Calculated properties

compound	symmetry	system	functional	bulk modulus [GPa]	expt.
rhombohedral BiRuFe₂O₆	R3	-	SevenNet-l3i5 (machine-learned potential)	137	-
α-Sn	Fd-3m	-	MACE-MPA-0 (machine-learned potential)	36	bulk modulus 42.5 GPa (semiconducting form)
orthorhombic Li₂HSeCl	Imma	-	DFT-PBEsol	14	-
Zr2NiCo3	R-3m	-	MACE-MPA-0 (machine-learned potential)	174	-
cubic Ti₃AlN₄	Pm-3m	-	DFT-PBEsol	286	-
SnCuO2	P4mm	-	PBE+D3(BJ)	39	-
orthorhombic Fe₃CoPt₃Ni₅	Pmmm	-	EAM (force field)	177	-
cubic ruthenium metal (Ru)	Fm-3m	-	DFT-PBE	307	Ru (P63/mmc): bulk modulus 320.8 GPa (298 K, isothermal)
cubic rubidium magnesium fluoride (RbMgF₃)	Pm-3m	on the lattice of KMgF3	WC	88	-
tetragonal TiSnS₄	I-4	-	PET-OMAD-S (machine-learned potential)	13	-
tetragonal Au₂ZnO₄	I4₁/amd	-	DFT-PBEsol	79	-
trigonal ZrSSe	P3m1	on the lattice of SnSSe	PBE+D3(BJ)	31	-